Calculated properties

Compound, Symmetry, System, Functional, Remark, Formation enthalpy [eV]
Pt4S5Te3, Pm, "neutral interstitial sulfur, supercell size: 24 atoms, reference: pure elements", HSE06, doubtful: it includes the strain energy of another functional's geometry, 1.38
Mg2Ni3Si, R-3m, "neutral Si-on-Ni antisite, 24-atom cell, from the pure elements", HSE06, doubtful: it includes the strain energy of another functional's geometry, 0.40
NaLi2LaBi2, C2/m, "neutral Na vacancy, 24-atom cell, from the pure elements", SevenNet-l3i5 (machine-learned potential), -, 0.69
Fe3PtPd3Ni5, Pm, "neutral Pt-on-Fe antisite (next to 6 Ni, 4 Pd and 2 Pt), 24-atom cell, from the pure elements", HSE06, doubtful: it includes the strain energy of another functional's geometry, 0.86
Ti3Te, Pm-3n, "neutral titanium vacancy defect, supercell size: 32 atoms, chemical potential limit: Ti-rich", HSE06, doubtful: it includes the strain energy of another functional's geometry, 0.96
MoNi7, Fm-3m, "neutral nickel on the molybdenum site, supercell size: 32 atoms, chemical potential limit: Ni-rich", HSE06, doubtful: it includes the strain energy of another functional's geometry, -0.87
W2SSe2Te, P3m1, "neutral selenium vacancy defect (site 1 of 2), supercell size: 24 atoms, reference: pure elements", mBEEF, doubtful: it includes the strain energy of another functional's geometry, 2.74
Ca2Pt3InGa4, P-4m2, "neutral platinum vacancy defect (8-fold site), supercell size: 30 atoms, reference: pure elements", r2SCAN, -, 1.83
Ca4Sb2S, I-42d, "neutral sulfur vacancy defect, supercell size: 28 atoms, reference: pure elements", r2SCAN+D3(BJ)-ATM, -, 5.03
TiCuAl, Amm2, "neutral copper on the titanium site (next to 5 Al, 7 Cu and 4 Ti), supercell size: 36 atoms, reference: pure elements", HSE06, doubtful: it includes the strain energy of another functional's geometry, 1.21
Ti3WSi8, C222, "neutral Ti vacancy (site 1 of 2), 24-atom cell, from the pure elements", GAM, -, 5.38
K2NaCoN6O12, Fm-3, "neutral Co-on-N antisite, 44-atom cell, from the pure elements", PBEsol, -, 1.61
Mn2Fe3Co4Ni3, Cm, "neutral cobalt vacancy defect (next to 5 Co, 4 Mn and 3 Ni), supercell size: 36 atoms, reference: pure elements", SOGGA, doubtful: it includes the strain energy of another functional's geometry, 2.51
CaAg2AlS4, I-42m, "neutral Ag vacancy, 32-atom cell, from the pure elements", PBEsol, -, 0.56
In5Ga2As2Sb5, R3m, "neutral antimony on the indium site (site 3 of 5), supercell size: 42 atoms, reference: pure elements", TM, doubtful: it includes the strain energy of another functional's geometry, 1.37
La5Zn2Sn, I4/mcm, "neutral Sn-on-Zn antisite, 32-atom cell, from the pure elements", MS-PBEl, doubtful: it includes the strain energy of another functional's geometry, -1.33
YInZnS3, Cmcm, "neutral zinc on the indium site, supercell size: 36 atoms, reference: pure elements", PBEsol, doubtful: the cell's symmetry or starting geometry may have kept it from a lower structure, 1.57
YNiP, P63/mmc, "neutral carbon in an interstitial position, supercell size: 36 atoms, reference: pure elements", r2SCAN, -, 1.75
CoPt6Sn, P4/mmm, "neutral cobalt on the tin site, supercell size: 32 atoms, reference: pure elements", PBEsol, -, 1.53
Ba4BiP, P4/mmm, "neutral bismuth vacancy defect, supercell size: 24 atoms, reference: pure elements", PBEsol, -, 3.23
Sr2IrGe, Amm2, "neutral Ir vacancy, 32-atom cell, from the pure elements", HSE06, doubtful: it includes the strain energy of another functional's geometry, 0.87
Al2Se3, I41md, "neutral Se vacancy (2-fold site), 30-atom cell, Al-rich", optB88-vdW, doubtful: it includes the strain energy of another functional's geometry, 1.58
ZrMoCN, P3, "neutral molybdenum vacancy defect (6-fold site), supercell size: 36 atoms, reference: pure elements", PBEsol, -, 2.63
Zn4SSeTe2, I-4, "neutral sulfur on the selenium site, supercell size: 32 atoms, reference: pure elements", PET-MAD-S 1.6 (machine-learned potential), -, -0.18